[hybrid DFT (HSE06)] rhombohedral FeNi2O6Sb (R3): net spin moment = 0.00 μB/atom
[DFT (r2SCAN)] tetragonal CuSb2Sm (P4/nmm) (remark: 4f moments left out): net spin moment = 0.00 μB/atom
[r2SCAN+U] rhombohedral CrF6Ga (R-3): net spin moment = 0.38 μB/atom
[r2SCAN+U] orthorhombic CuO9P3 (P212121): net spin moment = 0.15 μB/atom
[DFT (r2SCAN)] tetragonal B3Ni5 (I4/mcm): net spin moment = 0.00 μB/atom
[r2SCAN+rVV10] orthorhombic Er4O4S3 (Amm2) (remark: 4f moments left out): net spin moment = 0.00 μB/atom
[hybrid DFT (HSE06)] Ag2HgSiSeS3 (Pmn21): net spin moment = 0.00 μB/atom
[DFT (r2SCAN)] shandite-type Rh3S2Tl2: net spin moment = 0.00 μB/atom